{"formula": "underdense amorphous InGaZnO4 of density 4.75 g/cm³", "case": "Zn atom (bonded to 4 O; 2.50 Å from the defect) at interstitial H (charge -1; as a hydroxyl; nearest metals Zn at 2.5 Å, In at 2.6 Å, Zn at 2.6 Å, In at 3.0 Å and Zn at 3.0 Å)", "xc": "r2SCAN", "remark": "such values missed their lab check; a learned potential made the glass; it may ionize in a larger cell; metals trap two of the electrons, and in HSE06 such forms are almost never as stable as charge +1", "⁶⁷Zn NMR quadrupolar coupling parameter C_Q [MHz]": -34.0, "asymmetry parameter η of the electric field gradient tensor": 0.32}